DFT results

GdZnSi (space group P-6m2); r²SCAN+rVV10; surface energy of the most stable facet and termination 1.43 J m⁻²; work function Φ for the most stable facet and termination 3.88 eV
LaAgF4 (space group P3); r²SCAN; compression modulus 81 GPa